A15 Nb₃Te; r2SCAN, for the best-conducting or the mean polarisation (remark: above a zero of ε1 at 0.73 eV that is too damped to count); ħω_p of the lowest plasmon (most conductive polarisation or polarisation average) 20.31 eV
Sc₃CaAsSe₃ (space group Pm3̄m), wavelength: 555, thickness: 200; PBEsol, for the best-conducting or the mean polarisation (remark: above a zero of ε1 at 1.46 eV that is too damped to count); ħω_p of the lowest plasmon (most conductive polarisation or polarisation average) 16.99 eV
NdPrSb₄ (space group C2/m), wavelength: 633, thickness: 10; r2SCAN, for the best-conducting or the mean polarisation (remark: above a zero of ε1 at 2.06 eV that is too damped to count); ħω_p of the lowest plasmon (most conductive polarisation or polarisation average) 15.19 eV
Ti3TlC (space group Pm-3m); r2SCAN, for the best-conducting or the mean polarisation (remark: above a zero of ε1 at 0.41 eV that is too damped to count); ħω_p of the lowest plasmon (most conductive polarisation or polarisation average) 9.54 eV